r2SCAN on r2SCAN+rVV10 geometries gives a Cl atom (in Cl4Mo; bonded to Mo, and to Al of the surface; one of 2 alike) of the adsorbed product of the step MoCl5 → MoCl4* + Cl* on clean Al(111) surface (coverage 0.91 per nm²) (remark: the product may have lower forms) an initial-state Bader charge of Cl (no core hole) of -0.74 e, a Bader atomic charge q(Cl) in the core-hole final state, hole charge counted of -0.11 e and a Bader electron gain ΔN of the adsorbate in response to core ionization (overestimates the transferred charge) of 0.56. r2SCAN on r2SCAN+rVV10 geometries predicts that a Cl atom (in Cl3Si; bonded to Si, and to Mo of the surface) of the adsorbed product of the step SiCl4 → SiCl3* + Cl* on clean Mo(110) surface (coverage 0.89 per nm²) (remark: the product may have lower forms) has an initial-state Bader charge of Cl (no core hole) of -0.73 e, a Bader atomic charge q(Cl) in the core-hole final state, hole charge counted of -0.11 e and a Bader electron gain ΔN of the adsorbate in response to core ionization (overestimates the transferred charge) of 0.64.